Computed values

formula	symmetry	case	functional	remark	ΔE_sub [eV]
SrPd4In	F-43m, #216	Co_{Pd}, 1 out of 16	DFT (PBEsol)	-	1.15
Cd6HgSeTe6	R3m, #160	Sb_{Te} (site 4 of 6), 1 out of 18	PET-OMat-S+D3(BJ) (machine-learned potential)	-	0.98
willemite-type Zn2GeO4	-	Cu_{Zn} (site 1 of 2), 1 out of 12	MACE-MPA-0 (machine-learned potential)	-	2.50
CsNaMg2Sb2	P4mm, #99	Sn_{Sb} (site 2 of 2), 1 out of 8	optB86b-vdW	doubtful: it includes the strain energy of another functional's geometry	1.34
Mg3ZnO4	P-43m	Cu substituting for Zn, 1 in 4	hybrid DFT (HSE06)	doubtful: it includes the strain energy of another functional's geometry	3.08
MgPtCu4	F-43m, #216	In_{Mg}, 1 out of 4	rev-vdW-DF2	doubtful: it includes the strain energy of another functional's geometry	0.84
Sc3HfPd4	R-3m, #166	Nb_{Hf}, 1 out of 4	OFR2	doubtful: it includes the strain energy of another functional's geometry	1.51
Sr3SbBr3	Pm-3m, #221	Sn_{Sb}, 1 out of 4	LAK	doubtful: it includes the strain energy of another functional's geometry	2.44